Simulation summary

Q: What does r²SCAN give for a (110)-oriented Pt2K3O4 surface (space group Cmcm, #63) (terminated by 2 K, with KO2 beneath)?
A: The work function is 2.50 eV.

Q: What does r²SCAN with HSE06 band edges give for a N substitutional on O in RhInSr3O6 (space group R-3c, #167) (at the chemical potential limit most favorable to the defect)?
A: The formation energy with Fermi level in mid gap is 2.88 eV.

Task: estimate the r²SCAN with HSE06 band edges result for a Cl substitutional on O in Al7Sr6O16F (space group I-42d, #122) (crystallographic site 16e, x/a = 0.07, y/b = 0.19, z/c = 0.31).
Answer: transition level above valence band (+1/0) 3.90 eV, transition level below conduction band (+1/0) 1.36 eV, transition level above valence band (0/-1) 4.17 eV and transition level below conduction band (0/-1) 1.10 eV

Q: What does r²SCAN give for an isolated Ge solute atom in Al2Ru3La5 (space group I2_13, #199) (remark: it replaces Al)?
A: The heat of solution at saturation is 0.27 eV and the change of volume is -2.9 Å³ per solute atom.

Q: What does r²SCAN+rVV10 give for a (110)-oriented In2GeSe4 surface (space group C2/m, #12) (terminated by a half-occupied layer of Ge, with Se beneath)?
A: The tensile surface stress averaged over directions is 0.1 N/m.

Q: What does r²SCAN give for the (111) surface of half-Heusler MgCuBi (space group F-43m) (ending in Bi over Cu and, on the other side, ending in Mg over Cu)?
A: The mean surface energy is 0.89 J/m² and the mean tensile surface stress averaged over directions is 1.5 N/m.

Task: estimate the r²SCAN+rVV10 result for a (100)-oriented BiSnPd2Ba surface (space group P2_1/m, #11) (Pd-terminated, with BaBi beneath).
Answer: outer atoms move out from slab middle (Pd) -0.67 Å

Q: What does r²SCAN+rVV10 give for GaPtSrBa (space group R3m, #160)?
A: The magnetisation is 0.015 T and the spin polarisation at Fermi level is -3 %.

Task: estimate the r²SCAN result for a (110)-oriented WZr3N6 surface (space group Cmc2_1, #36) (N-terminated, with ZrN beneath).
Answer: surface energy 0.97 J/m²

Q: What does r²SCAN give for a (110)-oriented marcasite-type CoSe2 surface (terminated by a half-occupied layer of Se, with Se beneath)?
A: The work function is 5.65 eV.

Q: What does r²SCAN with HSE06 band edges give for an In substitutional on Sn in cassiterite (SnO2) (remark: further charges may be stable)?
A: The unpaired electrons (charge 0) is 1 and the unpaired electrons (charge -1) is 0.00.

Task: estimate the r²SCAN result for a neutral vacant Mn site in MnTiGe (space group P-62m, #189) (at the Mn-rich extreme).
Answer: formation energy 1.48 eV

Task: estimate the r²SCAN with HSE06 band edges result for O on F's site in K3Zn2F7 (space group I4/mmm) (site 8g at 0 0.5 0.09).
Answer: transition level above valence band (+1/0) 1.17 eV, transition level below conduction band (+1/0) 5.46 eV, transition level above valence band (0/-1) 3.07 eV and transition level below conduction band (0/-1) 3.55 eV

Q: What does r²SCAN with HSE06 band edges give for Tl vacancy in TlAlGeS3 (space group P21/m) (in the growth that favours it most)?
A: The formation energy with Fermi level at valence band top (charge 0) is -0.10 eV and the formation energy with Fermi level at valence band top (charge -1) is -0.09 eV.

Q: What does r²SCAN give for a (10-11)-oriented AlAuS2 surface (space group P6_3/mmc, #194) (terminated by a half-occupied layer of Al, with S beneath)?
A: The outer atoms move out from slab middle (Al) is -0.96 Å.

Task: estimate the HSE result for a Ge substitutional on As in AgBaAs (space group P6_3/mmc, #194).
Answer: transition level above valence band (0/-1) 0.00 eV and transition level below conduction band (0/-1) 0.69 eV

Q: What does HSE give for a Sn substitutional on Al in wurtzite AlN (space group P6_3mc, #186)?
A: The transition level above valence band (+1/-1) is 4.52 eV and the transition level below conduction band (+1/-1) is 1.08 eV.

Q: What does r²SCAN give for a Zn-on-Ga antisite defect complexed with a vacant In site in ZnGaInO4 (space group P2/m, #10) (chemically ordered alloy) (remark: the host may rearrange around Zn_Ga–v_In(-1); Zn_Ga–v_In can rearrange into a lower defect)?
A: The transition level above valence band (-1/-3) is 0.64 eV.

Task: estimate the r²SCAN+rVV10 result for C16H12MnN2O4 (space group P-1, #2).
Answer: calculated layer band gap 1.14 eV and calculated layer least direct gap 1.14 eV

Q: What does r²SCAN+rVV10 give for a configurationally random alloy of Ba0.733Sr0.267S3 (space group P-42_1m, #113)?
A: The formation energy is -1.29 eV per atom.

Task: estimate the r²SCAN+rVV10 result for RuCaB (space group P4/nmm, #129).
Answer: formation energy -0.32 eV per atom

Q: What does r²SCAN give for a (101)-oriented SmSF surface (space group P4/nmm, #129) (S-terminated, with F beneath)?
A: The outer atoms move out from slab middle (S) is -0.01 Å.

Q: What does PBE0 give for C on Al's site next to Y on Al's site in α-Al2O3 (space group R-3c) (remark: C_Al–Y_Al(-3) can rearrange into a lower defect; C_Al–Y_Al(-3) is lower with its parts further apart; C_Al–Y_Al(-3) has rearranged away from the named sites)?
A: The transition level above valence band (-1/-3) is 6.48 eV.

Task: estimate the r²SCAN with HSE06 band edges result for a Cu interstitial in α-SrCN2 (at the chemical potential limit most favorable to the defect).
Answer: formation energy with Fermi level at valence band top (charge +2) -0.20 eV, formation energy with Fermi level at valence band top (charge +1) -0.02 eV, formation energy with Fermi level at valence band top (charge 0) 3.55 eV and formation energy with Fermi level at valence band top (charge -1) 7.36 eV

Q: What does r²SCAN give for the (100) surface of NaBa2ReO6 (space group Fm-3m) (ending in half a plane of Ba over O)?
A: The calculated gap at face is 2.22 eV.

Q: What does RPA+ on HSE06's orbitals give for interstitial Na diffusion in zinc-blende BN (+1 charge state) (remark: this method missed its lab check)?
A: The migration barrier (in all three dimensions) is 2.05 eV.

Task: estimate the r²SCAN+U result for V2SiO4 (space group Pnma, #62).
Answer: formation energy -2.58 eV per atom

Task: estimate the PBE0 result for C on Si's site next to Mg on Si's site in α-quartz SiO2 (space group P3221) (remark: C_Si–Mg_Si can rearrange into a lower defect).
Answer: transition level above valence band (0/-1) 2.89 eV and transition level above valence band (-1/-2) 3.70 eV

Q: What does r²SCAN with HSE06 band edges give for Tm on Na's site in NaLi3SiO4 (space group I41/a) (remark: further charges may be stable)?
A: The zero phonon line (hole capture at charge +1) is 5.16 eV, the relaxation energy (hole capture at charge +1) is 1.46 eV, the mean phonon energy (hole capture at charge +1) is 51 meV, the lower bound on the Huang Rhys factor (hole capture at charge +1) is 29.0, the classical barrier to nonradiative capture (hole capture at charge +1) is 2.33 eV and the emission peak if radiative (hole capture at charge +1) is 3.69 eV.

Q: What does r²SCAN+rVV10 with HSE06 band edges give for a N substitutional on S in α-La2S3 (4c position, (x, y, z) = (0.15, 0.25, 0.78), growth chemical potentials minimizing the defect's E_form)?
A: The formation energy with Fermi level at valence band top (charge +3) is 1.70 eV, the formation energy with Fermi level at valence band top (charge +2) is 0.87 eV, the formation energy with Fermi level at valence band top (charge +1) is 1.11 eV and the formation energy with Fermi level at valence band top (charge -1) is 2.88 eV.

Q: What does r²SCAN+rVV10 with HSE06 band edges give for a N substitutional on S in BS2 (space group P2_1/c, #14) (crystallographic site 4e, x/a = 0.24, y/b = 0.03, z/c = 0.27)?
A: The transition level above valence band (0/-1) is 1.22 eV and the transition level below conduction band (0/-1) is 2.04 eV.

Task: estimate the HSE result for a Te-on-Sb antisite defect in InCdSbTe (space group R3m, #160).
Answer: transition level above valence band (+1/0) 0.81 eV and transition level below conduction band (+1/0) 0.00 eV